Within r²SCAN, wurtzite CdSe [P63mc] is found to have a powder d of 16.3 pm/V, a largest d with pump and harmonic polarised alike of 31.5 pm/V and a Miller ratio of 0.106 pm/V.
Within r²SCAN, rhombohedral In2Mg3Se6 [R3] is found to have a powder d of 12.0 pm/V, a largest d with pump and harmonic polarised alike of 18.9 pm/V and a Miller ratio of 0.148 pm/V.
tetragonal ordered Hf0.5Zr0.5O2 [I41md] was studied in r²SCAN, where its powder d equals 0.04 pm/V, its largest d with pump and harmonic polarised alike equals 0.05 pm/V and its Miller ratio equals 0.001 pm/V.
CsNdP4O12 [P21] was studied in r²SCAN, where its powder d equals 0.20 pm/V, its largest d with pump and harmonic polarised alike equals 0.46 pm/V and its Miller ratio equals 0.067 pm/V.
Within r²SCAN, gamma-O2Te [P212121] is found to have a powder d of 0.57 pm/V, a largest d with pump and harmonic polarised alike of 0.78 pm/V and a Miller ratio of 0.013 pm/V.
tetragonal Ag2AlInTe4 [I-4] was studied in r²SCAN, where its powder d equals 82.1 pm/V, its largest d with pump and harmonic polarised alike equals 112 pm/V and its Miller ratio equals 0.190 pm/V.
Within r²SCAN, Pb4TiO6 [Cc] is found to have a powder d of 6.56 pm/V, a largest d with pump and harmonic polarised alike of 14.3 pm/V and a Miller ratio of 0.096 pm/V.
Within r²SCAN, orthorhombic Ca2GeN4Sn [Pmn21] is found to have a powder d of 1.45 pm/V, a largest d with pump and harmonic polarised alike of 2.46 pm/V and a Miller ratio of 0.016 pm/V.
Within r²SCAN, orthorhombic GeLi2O3 [Cmc21] is found to have a powder d of 0.36 pm/V, a largest d with pump and harmonic polarised alike of 0.60 pm/V and a Miller ratio of 0.056 pm/V.
tetragonal Ag2La2O2SSe [P4mm] was studied in r²SCAN, where its powder d equals 1.63 pm/V, its largest d with pump and harmonic polarised alike equals 2.00 pm/V and its Miller ratio equals 0.010 pm/V.
Within r²SCAN, monoclinic Bi4O12Ti3 [Pc] is found to have a powder d of 7.49 pm/V, a largest d with pump and harmonic polarised alike of 16.0 pm/V and a Miller ratio of 0.052 pm/V.
Ag2AlBS4 [I-4] was studied in r²SCAN, where its powder d equals 6.25 pm/V, its largest d with pump and harmonic polarised alike equals 8.54 pm/V and its Miller ratio equals 0.048 pm/V.
wülfingite (H2O2Zn) was studied in r²SCAN, where its powder d equals 0.15 pm/V, its largest d with pump and harmonic polarised alike equals 0.21 pm/V and its Miller ratio equals 0.037 pm/V.
Within r²SCAN, hexagonal CuS7SnY3 [P63] is found to have a powder d of 4.11 pm/V, a largest d with pump and harmonic polarised alike of 5.23 pm/V and a Miller ratio of 0.018 pm/V.
hexagonal AuCN [P6mm] was studied in r²SCAN, where its powder d equals 12.6 pm/V, its largest d with pump and harmonic polarised alike equals 14.8 pm/V and its Miller ratio equals 0.086 pm/V.
Within r²SCAN, hexagonal AsKSn [P63mc] is found to have a powder d of 31.0 pm/V, a largest d with pump and harmonic polarised alike of 70.4 pm/V and a Miller ratio of 0.067 pm/V.
Within r²SCAN, tetragonal CdMgTe4Zn2 [I-42m] is found to have a powder d of 33.1 pm/V, a largest d with pump and harmonic polarised alike of 45.3 pm/V and a Miller ratio of 0.161 pm/V.
Ga2Te3 [Imm2] was studied in r²SCAN, where its powder d equals 166 pm/V, its largest d with pump and harmonic polarised alike equals 293 pm/V and its Miller ratio equals 0.256 pm/V.
tetragonal CuGaS4Zn2 [I-42m] was studied in r²SCAN, where its powder d equals 6.82 pm/V, its largest d with pump and harmonic polarised alike equals 9.32 pm/V and its Miller ratio equals 0.046 pm/V.
Within r²SCAN, tetragonal GeP4SiZn2 [I-4] is found to have a powder d of 57.0 pm/V, a largest d with pump and harmonic polarised alike of 77.9 pm/V and a Miller ratio of 0.077 pm/V.
Within r²SCAN, Zn2GeSe4 [I-42m] is found to have a powder d of 35.8 pm/V, a largest d with pump and harmonic polarised alike of 48.9 pm/V and a Miller ratio of 0.193 pm/V.
Li2In2SiS6 [Cc] was studied in r²SCAN, where its powder d equals 4.64 pm/V, its largest d with pump and harmonic polarised alike equals 8.82 pm/V and its Miller ratio equals 0.093 pm/V.
hexagonal PtS2 [P63mc] was studied in r²SCAN, where its powder d equals 58.5 pm/V, its largest d with pump and harmonic polarised alike equals 73.1 pm/V and its Miller ratio equals 0.039 pm/V.
CrO3 [Ama2] was studied in r²SCAN, where its powder d equals 6.06 pm/V, its largest d with pump and harmonic polarised alike equals 10.7 pm/V and its Miller ratio equals 0.216 pm/V.